At the scalar-relativistic CCSD(T) level, the isolated neutral Mn–Pt diatomic system (energies in the center-of-mass system, collision at zero impact parameter, lowest state found) (remark: not checked against measurements; lacks spin-orbit coupling, which matters here; less sure, as one determinant describes the pair poorly) shows a closest-approach distance at 1 eV of 1.788 angstrom and a closest-approach distance at 3 eV of 1.707 angstrom. At the r2SCAN ΔSCF level, an O atom (neighbours In at 2.04 Å (which has 6 O), In at 2.14 Å (5 O), In at 2.15 Å (7 O); 3.4 Å from the defect) at an O vacancy (charge 0; the missing O was bonded to 1 In and 2 Ga; nearest metals Ga at 1.4 Å, Ga at 1.6 Å, In at 2.6 Å, In at 3.8 Å and In at 3.9 Å) in a-InGaO (In:Ga = 1:1) (remark: not checked against measurements; a learned potential made the glass) shows an oxygen 1s core-level binding energy minus its mean value in the film without defects of -0.63 eV. According to r2SCAN+rVV10, a C atom (in C8H10O2Ru; bonded to O and Ru; C-O 1.19 Å, C-Ru 1.80 Å) of the adsorbed product of the step Ru(dmbd)(CO)3 → Ru(dmbd)(CO)2* + CO* (dmbd = 2,3-dimethylbutadiene) on bare TiN(100) surface (θ = 0.86 nm⁻²) (remark: the product may have lower forms) has a height above the topmost non-hydrogen atom of the adsorbate-free surface of 2.5 angstrom. At the transition-state theory on r2SCAN+rVV10 level, (cyclopentadienyl)tris(dimethylamido)hafnium adsorbed on a full inhibitor layer of pivalic acid (bound by tBuCOOH + OH* → C5H9O2* + H2O; 3.3 per nm²) on OH-terminated amorphous HfO2 (6.7 OH nm⁻²) (1.19 nm² slab cell, gas phase at 10 Pa) (remark: not checked against measurements; one patch of a glass that a learned potential made; with estimated vibrations) shows a log10 θeq of the intact molecule at 250 °C, neglecting reactions of -9.7. At the B3LYP-D4/C-PCM with no outer waters level, the water-solvated [Ta(CH4N2O)(OH)5] complex (octahedral, singlet, ligand bound by 1 carbonyl O; ligand, in any protonation state: urea) shows a maximum harmonic frequency ω_max of 3839 1/cm. According to r2SCAN+rVV10, the reaction Si-O + NH3 → Si-NH2 + H-O of one molecule with one Si-O bond in amorphous Si4O5N2 (at one 1.65 Å bond picked for a low transition state, with the attacked Si bonded to 2 O and 2 N, and the leaving O to 2 Si at an angle of 91° to the bond, in the product) (remark: a learned potential made the glass) has a distance between the attacked Si and the leaving O of 2.60 angstrom, an interatomic distance from the attacked Si center to the N of the reacting molecule of 1.71 angstrom, an interatomic distance between the reacting molecule's N and the migrating H of 3.30 angstrom and a leaving O–transferred H separation of 0.97 angstrom. At the r²SCAN level, the recoil ejection of F from the surface of surface obtained by adding 6.8 HF units per nm² to clean Si(100) with p(2×2) dimer buckling (F knocked outward at 0° to the surface normal, no atom higher, 1 F-Si bond to the substrate, 1.18 nm² supercell at 0 K) (remark: Bader's method divides the host's own bonds unreliably) shows an average Bader charge on the bonded Si neighbours prior to recoil of 2.22 e. At the r2SCAN on r2SCAN+rVV10 geometries level, the reaction Si-H + HF → Si-F + H2 of one molecule with one Si-H bond in non-crystalline SiCN hydrogenated to 39 at.% H (cell formula Si36N22C28H54) (at one 1.5 Å bond picked for a low product, with the attacked Si bonded to 1 H, 2 N and 1 C, and the leaving H to 1 Si) (remark: not checked against measurements; the glass is a bond-switching model) shows a reactant complex energy with respect to the isolated molecule and the empty glass of -0.30 eV. According to ωB97M-V//ωB97X-D3(BJ), gaseous TiHF2 (name: difluorohydridotitanium) has a Ti 3d character of the vertically ionized orbital of 73 %, a Ti 4s character of the vertically ionized orbital of 15 %, a proportion of the orbital losing an electron on vertical ionization that is not described by the free atoms' occupied shells of 6 % and an RMS radius of the orbital vacated by vertical ionization of 1.2 angstrom. At the DD-PBE0 on HSE06 geometries level, C on B's site in BN (F-43m) (charge 0, spin 1/2, about C3v symmetry, nucleus: B with 4 N at 1.55 to 1.60 Å, 2.56 Å from the atom with the most spin, mean of 6 alike) (remark: this charge is never the stable one) shows an a_iso(¹¹B) of 4.49 MHz, a ¹¹B anisotropic hyperfine constant b (A∥ = a + 2b) of 1.13 MHz, a ¹¹B quadrupolar coupling constant CQ of 0.46 MHz and a Voronoi spin population of the atom of 0.009 electrons. At the GGA-PBEsol level, the vacancy-carbon pair (Vac(O)–C(O)) in zincite (ZnO) (at the global minimum of its migration energy profile) (remark: a rival form or path lies close; not checked against measurements) shows a lowest eigenvalue of the elastic dipole tensor in charge state 0 (positive for lattice expansion) of -3.3 eV, an intermediate eigenvalue of the elastic dipole tensor in charge state 0 (positive for lattice expansion) of 7.3 eV and a largest principal value of the elastic dipole tensor in charge state 0 (positive for lattice expansion) of 8.9 eV. According to HSE, zinc substituting for gallium in zinc-blende GaAs (F-43m) (remark: not checked against measurements) has a most positive thermodynamically stable charge state of 0.00 e and a minimum stable charge state of -1 e. According to r²SCAN, Ti (P63/mmc) (under uniaxial tension along [0001], all other stress components relaxed) (remark: in r2SCAN the structure is unstable, or nearly so, even before it's strained) has a volume change at 45% tensile strain of 22.7 %, a volume change at 47.5% tensile strain of 24.4 % and a volume change at 50% tensile strain of 26.5 %. According to r2SCAN-D4//ωB97X-D3(BJ), the gas-phase dissociative ionization e⁻ + NiMe → Ni⁺ + CH3 + 2 e⁻ (remark: not checked against measurements; the double hybrid and the other functionals disagree) has a thermochemical threshold at 0 K of 10.69 eV. At the r²SCAN level, a Zn atom (bonded to 4 O; 3.76 Å from the defect) at an O vacancy holding one H (charge -1; as H on metal; the missing O was bonded to 3 In and 1 Ga; nearest metals Ga at 2.0 Å, Ga at 2.2 Å, In at 2.3 Å, In at 2.3 Å and In at 2.9 Å) in amorphous InGaZnO4 (remark: such values missed their lab check; a learned potential made the glass; metals trap two of the electrons, and in HSE06 such forms are almost never as stable as charge +1; includes a lasting rearrangement of the glass) shows a ⁶⁷Zn quadrupolar coupling constant C_Q of -10.8 MHz and a ηQ of 0.68. According to CCSD(T)//ωB97X-D3(BJ), the gas-phase dissociation SiH2(NCMe) → SiH2 + MeCN (NCMe: acetonitrile) (remark: not checked against measurements) has a bond dissociation energy D_0 of 0.82 eV.